Simulation summary

tetragonal V4CrSi3 (I4/mcm, tetragonal) by SevenNet-0 (machine-learned potential) => lowest optical-branch frequency at the BZ center (negative for an imaginary mode) 95.84 cm-1
orthorhombic Sc2PSe (Pmmn, orthorhombic) by DFT-r2SCAN => calculated VBM–CBM gap 0.00 eV
In2Ga5As7 (R3m) by DFT-PBEsol => formation energy from the elements -0.26 eV atom⁻¹
orthorhombic RhPtCuAl3 (Pmm2, orthorhombic), lattice parameters set to NiPtCuAl3 values by BEEF-vdW => calculated VBM–CBM gap 0.00 eV